Computed values

With DFT (PBEsol), we obtain for the (100) surface plane of barite-type potassium tetrafluoroborate (13.0 Å thick film) an ionization potential of 8.01 eV.
Calculations on the Ge(Sn) defect (site 1 of 3) in La₂Pd₃ZnSn₄ in C222, No. 21 (site fraction 1/12) with DFT (PBEsol) yield a density of states within about 0.4 eV of the Fermi level of 0.445 states/eV per atom.
Calculations on the Te(Se) defect in MnFe₃Se₄ in P4̄2m, No. 111 (site fraction 1/16) with r2SCAN meta-GGA (remark: doubtful: the cells may be in different spin or electronic states, so their differences needn't come from the stated change) yield a density of states within about 0.4 eV of the Fermi level of 0.506 states/eV per atom, a spin polarisation near the Fermi level of 25.41 % and a net spin moment of the cell of 1.067 μB.
Calculations on the V(P)[0] defect in LaIr₂GeP in P4/nmm, No. 129 (30-atom supercell) with DFT (PBEsol) yield a density of states within about 0.4 eV of the Fermi level of 0.521 states/eV per atom.
With r2SCAN+D3(BJ)-ATM, we obtain for the (112̄0) surface plane of MgVN₂ in R3̄m, No. 166 (5.8 Å thick film) a magnetic moment of 0.25 μB/atom.
With HSE06 hybrid DFT, we obtain for a Br dopant on an As site in cubic AlAs (1 in 27) (remark: doubtful) a substitution energy of 2.66 eV.
With r2SCAN+rVV10, we obtain for the Vac(Mo)[0] defect (site 2 of 2) in Mo₂VSnS₈ in P3m1, No. 156 (36-atom supercell) a density of states within about 0.4 eV of the Fermi level of 0.165 states/eV per atom, a spin polarisation near the Fermi level of -5.50 %, a net spin moment of the cell of 3.052 μB and a largest spin moment on one atom of 1.060 μB.
With DFT (PBEsol), we obtain for Rh₃CuGa₄ in I4/mmm, No. 139 (remark: without LO-TO splitting) a highest zone-center phonon of 256 cm-1.
Calculations on the (100) surface of MnCoGa in I4mm (7.4 Å film) with HSE06 hybrid DFT yield a magnetic moment of 1.84 μB/atom.
With EAM (force field), we obtain for Au₄Cu in I4/m, No. 87 a bulk modulus of 198 GPa.
With HISS, we obtain for the (010) surface plane of BaMgO₂ in Pnma, No. 62 (6.9 Å thick film) (remark: doubtful: the cells may differ in a second way, such as a distortion that only some of them made, so their differences needn't come from the stated change) a calculated band gap of 3.86 eV.
Calculations on CoNi3Si8 in Cmmm with DFT-LDA yield a density of states within about 0.4 eV of the Fermi level of 0.221 states/eV per atom.
With HSE06 hybrid DFT, we obtain for a neutral O vacancy (2-fold site) in K3NaMo2O8 in P-3m1 (42-atom cell) a calculated widest gap near the Fermi level of 3.209 eV and a calculated gap between filled and empty levels of 3.209 eV.
With DFT (PBEsol), we obtain for the V(Ag)[0] defect in Ca₂RhAgN in P4/mmm, No. 123 (30-atom supercell) a density of states within about 0.4 eV of the Fermi level of 0.399 states/eV per atom.
Calculations on the V(Se)[0] defect in Cd₄SSeTe₂ in P4̄m2, No. 115 (32-atom simulation cell, with respect to the elemental phases) with r2SCAN meta-GGA yield a formation energy of 2.89 eV.
Calculations on a neutral Si vacancy (site 3 of 4) in Pd3NiSi4 in Pm (32-atom cell, from the pure elements) with MS0 (remark: doubtful: it includes the strain energy of another functional's geometry) yield a formation energy of 0.76 eV.